cubic double perovskite Ba2CaOsO6, +1% biaxial strain in the (111) plane
functional: PET-OMat-S (machine-learned potential)
remark: not the ground state
E_strain: 1.656 meV/atom
mean biaxial stress (tension positive): 1.760 GPa

WCrSe4 (P-6m2, #187), +4.5% shear strain between [1-100] and [0001]
functional: rev-vdW-DF2
average distance from each atom to its closest neighbor: 2.486 Å
shortest bond length from Cr to its first coordination sphere: 2.436 Å
largest Cr–ligand distance in the first coordination shell: 2.443 Å

Ni2CuSn (R3m)
functional: SevenNet-0 (machine-learned potential)
heat of formation: -0.11 eV atom⁻¹

TiReS2Se2 (P-6m2), -2.25% biaxial strain in the (0001) plane, other dimensions held
functional: LAK
remark: doubtful
total magnetic moment per atom: 0.17 μB per atom

Mn3Co2Ni7 (P2/m)
functional: PBEsol
mean atomic volume: 10.6 A^3/atom

WHfSi2O8 (Imm2, #44), +2% biaxial strain in the (001) plane, other dimensions held
functional: r2SCAN
average distance from each atom to its closest neighbor: 1.814 Å
shortest bond length from Hf to its first coordination sphere: 2.021 Å
largest Hf–ligand distance in the first coordination shell: 2.198 Å

W3Mo4 (R3m), +1.5% uniaxial strain along [0001]
functional: PBEsol
near-Fermi-level density of states (DOS, window half-width ≈ 0.2 eV): 0.528 states/eV per atom
E_strain: 3.190 meV/atom
uniaxial stress σ (positive in tension): 4.553 GPa

NaCu3O2 (R-3m, #166)
functional: WC
mean atomic volume: 14.2 A^3/atom

ZrSnSe2Te2, 2D sheet, +2.4% uniaxial strain along a shortest lattice vector
functional: PBEsol
E_vac − EF: 5.46 eV

TaNbSe2Te2 (P-6m2)
functional: PBE+D3(BJ)
mean atomic volume: 23.2 A^3/atom

SnZnO2 (P4mm, #99)
functional: SevenNet-l3i5+D3(BJ) (machine-learned potential)
remark: without LO-TO splitting
maximum zone-center phonon frequency (no LO-TO splitting): 499 1/cm

ordered Hg0.5Zn0.5S0.5Se0.5 (R3m, #160)
functional: PBE
remark: doubtful: the gap is so narrow that the bands may be crossed or inverted
calculated minimum vertical band gap: 0.125 eV

InGaAsSb (Pm)
functional: rSCAN
remark: doubtful: it includes the strain energy of another functional's geometry
total energy with respect to the Pmm2-ordered phase: 4.475 meV/atom

Sr2Pt5Cd5 (P-6m2, #187)
functional: SevenNet-l3i5 (machine-learned potential)
mean atomic volume: 22.0 A^3/atom

PdNiSi (P3m1)
functional: PBEsol
mean atomic volume: 12.6 A^3/atom

CsTlF3 (Fm-3m, #225)
functional: HSE06@PBE
calculated bandgap: 2.75 eV